Within HSE06 hybrid DFT, N on B's site next to a vacancy of B in h-BN (P63/mmc) (remark: N_B–v_B(+3) can rearrange into a lower defect; a lower state of N_B–v_B(+3) may be missing; N_B–v_B(+3) may not be converged; N_B(+2) may not be converged; v_B can rearrange into a lower defect) is found to have an Eb (positive if bound) for Fermi level at the valence band maximum of 3.98 eV.

A F atom occupying a S lattice site in Ge2SeS (Pmc21) was studied in r²SCAN+rVV10 with HSE06 band edges, where its zero-phonon line for electron capture in charge state 0 equals 0.93 eV, its reorganization energy for electron capture by the q = 0 defect equals 0.19 eV, its mean phonon energy ħω for electron capture at q = 0 equals 21 meV, its lower bound on the Huang–Rhys factor S for electron capture in charge state 0 equals 9.1, its classical barrier for nonradiative electron capture in the 0 charge state equals 0.74 eV and its emission peak energy for radiative electron capture in charge state 0 equals 0.75 eV.

A vacancy on the Sb sublattice in BiSb3Te6 (P21/m) (site multiplicity 2, Wyckoff letter e, coordinates 0.58 0.25 0.64) was studied in r²SCAN+rVV10 with HSE06 band edges (remark: further charges may be stable), where its trap level Et − Ev (-3/+1) equals 0.04 eV and its trap depth Ec − Et (-3/+1) equals 0.57 eV.

Within r²SCAN+U, a (11-23)-oriented huntite-type NdFe3(BO3)4 surface (terminated by O over 2 O and B, from the bulk band edges) (remark: 4f levels left out) is found to have an E_vac − E_VBM of 6.84 eV.

A complex of a Cu atom occupying a Ga lattice site and an O atom occupying an As lattice site in zinc-blende GaAs was studied in HSE06 hybrid DFT, where its trap level Et − Ev (-1/0) equals 0.19 eV and its trap depth Ec − Et (-1/0) equals 1.15 eV.

A random solid solution of (La0.75Gd0.25)2O3 (Ia-3) was studied in r2SCAN meta-GGA, where its average nearest-neighbor distance d(La–O) equals 2.44 angstrom and its average nearest-neighbor distance d(Gd–O) equals 2.35 angstrom.

a (1 1 0)-oriented Ca3Ni4Ga4 surface (I-43m) (terminated by Ga over 2 Ca) was studied in r2SCAN meta-GGA, where its electron work function equals 3.77 eV.

Re on Mo's site in MoSeS (P-3m1) (in the growth that favours it most) was studied in r²SCAN+rVV10 with HSE06 band edges, where its formation energy in the +1 charge state with the Fermi level at the valence band maximum equals 0.13 eV, its formation energy in the 0 charge state with the Fermi level at the valence band maximum equals 1.00 eV and its formation energy in the -1 charge state with the Fermi level at the valence band maximum equals 2.27 eV.